1. Mg6ZnCoO8 (P4/mmm, No. 123): r²SCAN mean Co spin moment together with the spin it induces in its surroundings 2.9 μB
2. ScZr2In (I4/mmm, No. 139): r²SCAN mean Sc spin moment together with the spin it induces in its surroundings 0.83 μB
3. SrAg2NiF6 (P21/c): r2SCAN+U mean Ni spin moment together with the spin it induces in its surroundings 2 μB
4. CoScF5 (C2/c, No. 15): r2SCAN+U mean Co spin moment together with the spin it induces in its surroundings 3 μB
5. Ba2MnHfSe5 (Cmc21, No. 36): r²SCAN mean Mn spin moment together with the spin it induces in its surroundings 4.93 μB
6. Ca2MnZrO6 (P21/c, No. 14): r2SCAN+U mean Mn spin moment together with the spin it induces in its surroundings 3 μB
7. CoFeF6 (P-1, No. 2): r2SCAN+U mean Co spin moment together with the spin it induces in its surroundings 4 μB, mean Fe spin moment together with the spin it induces in its surroundings 5 μB
8. TiNiP (P-62m, No. 189): r²SCAN mean Ti spin moment together with the spin it induces in its surroundings 0.45 μB
9. SrAgZn2F8 (I-4, No. 82): r²SCAN mean Ag spin moment together with the spin it induces in its surroundings 1 μB
10. V6CrCo (Pm-3, No. 200): r²SCAN mean Cr spin moment together with the spin it induces in its surroundings 1.22 μB
11. CsPd2F6 (Fd-3m, No. 227): r²SCAN mean Pd spin moment together with the spin it induces in its surroundings 1.49 μB
12. Li4VBr6F (Cm, No. 8): r2SCAN+U+rVV10 mean V spin moment together with the spin it induces in its surroundings 2 μB
13. Na3Fe2Cl8 (C2/m, No. 12): r²SCAN mean Fe spin moment together with the spin it induces in its surroundings 4.49 μB
14. V2RhPd (P4/mmm, No. 123): r²SCAN (remark: With all its spins parallel, the crystal lies 33 meV per spin above this order in r2SCAN, which is far less than in the model. So its spins don't follow the model, and none of these values can be relied on) mean V spin moment together with the spin it induces in its surroundings 0.99 μB
15. Sr3Mn2RhO9 (P-3m1): r²SCAN mean Mn spin moment together with the spin it induces in its surroundings 3.9 μB
16. Ge2MoO6 (C2/c, No. 15): r2SCAN+U mean Mo spin moment together with the spin it induces in its surroundings 2 μB
17. CrSnO2 (R-3m, No. 166): r²SCAN mean Cr spin moment together with the spin it induces in its surroundings 2.97 μB
18. Mg14MnTiO16 (Pmmm, No. 47): r²SCAN mean Mn spin moment together with the spin it induces in its surroundings 4.88 μB, mean Ti spin moment together with the spin it induces in its surroundings 1.88 μB
19. NaGdP2S6 (P-1): r²SCAN mean Gd spin moment together with the spin it induces in its surroundings 7 μB
20. TlGdI4 (P-1, No. 2): r2SCAN+rVV10 mean Gd spin moment together with the spin it induces in its surroundings 7 μB
21. FeTaO4 (C2/m): r²SCAN mean Fe spin moment together with the spin it induces in its surroundings 4.85 μB
22. Tl2Zn3TcF12 (R-3m, No. 166): r²SCAN mean Tc spin moment together with the spin it induces in its surroundings 3 μB
23. Ra2VF6 (P21/c): r2SCAN+U mean V spin moment together with the spin it induces in its surroundings 3 μB
24. ZnRuO4 (P2/c, No. 13): r²SCAN mean Ru spin moment together with the spin it induces in its surroundings 1.64 μB